First-principles data

According to LDA, HfSi$_4$C$_3$Ge$_2$ [I$\bar{4}$m2] (ε_[001] = -2%, uniaxial) has a N(E) within ~0.2 eV of E$_F$ of 0.289 states/eV per atom.

According to r2SCAN, TiNbN$_2$ [P$\bar{6}$m2] (+3% strain along [0001], no Poisson relaxation) has a N(E) within ~0.2 eV of E$_F$ of 0.442 states/eV per atom and a ⟨v$_F$⟩ of 3.568 10⁵ m/s.

According to PBEsol, NbMnIrNi [Pmm2] has a volume per atom of 13.5 Å3/atom.

At the PBEsol+SOC level, Hf$_4$AuCu [C2/m] (-3% biaxial strain parallel to (001)) shows a N(E) within ~0.2 eV of E$_F$ of 0.496 states/eV per atom.